We ran DFT-PBEsol on cubic double perovskite Ba2UZnO6 (+3% (001) biaxial strain) and found that its V/N is 15.0 Å³ per atom.

When Bi3SbSe2Te4 (space group Pm) (+2% (010) biaxial strain) is calculated with GW (G₀W₀@r2SCAN), the computed smallest direct gap is 0.709 eV.